Calculated properties

crystal & symmetry & functional & result \\
\hline
Li$_{3}$S$_{3}$Sm & #148 & r²SCAN & m$_{h}$ (∥ ab) 2.2 mₑ; m$_{h}$* along c 0.51 mₑ \\
Br$_{6}$Ca$_{3}$I$_{2}$Mg & #12 & r2SCAN+rVV10 & computed bandgap 4.04 eV \\
Mo (molybdenum) & #223 & r²SCAN & Mo 4d partial density of states at the Fermi level per eV per Mo atom 0.47 \\
Hf4MnRu5 & P4/mmm & r²SCAN & Hf 5d partial density of states at the Fermi level per eV per Hf atom 0.22; Mn 3d partial density of states at the Fermi level per eV per Mn atom 0.36; Ru 4d partial density of states at the Fermi level per eV per Ru atom 0.36 \\
BS (boron monosulfide) & #164 & r2SCAN+rVV10 & bulk-to-shear modulus ratio 1.39; longitudinal wave speed c$_{L}$ 6.64 km/s; shear sound velocity 4.03 km/s; Debye-averaged speed of sound 4.45 km/s; Debye temp. 551 K; minimum lattice thermal conductivity 1.4 W m⁻¹ K⁻¹ \\
BiMgRu & #139 & r²SCAN & lightness (L*) 75; a* 1; b* 6; metric chroma C*$_{ab}$ 6 \\
Au$_{2}$Ga$_{2}$ScY & #164 & r²SCAN & Y-site V$_{zz}$ -2.66 ×10²¹ V/m²; Y quadrupolar asymmetry parameter η$_{Q}$ 0.00; Sc-site V$_{zz}$ 0.93 ×10²¹ V/m²; Sc quadrupolar asymmetry parameter η$_{Q}$ 0.00; absolute value of eQV_zz/h at the scandium nucleus 4.97 MHz; highest Sc NQR frequency 1.06 MHz \\
Hf$_{2}$In$_{3}$Sc & #123 & r²SCAN & number of 5p electrons per indium atom in filled states 2.3; occupied In 5p band centre relative to E$_{F}$ -2.98 eV \\